Simulation summary

| Compound | Space group | System | Functional | Remark | Result |
|---|---|---|---|---|---|
| Nb2MoRu | Fm-3m | - | r2SCAN | - | E_form -0.29 eV per atom |
| AlGaNAs | No. 17 | -1% biaxial strain in the (010) plane | PBEsol | doubtful: the average over energy may be far from the value at the Fermi level itself, and can even change the other way | DOS within ~0.2 eV of EF 0.186 states/eV per atom |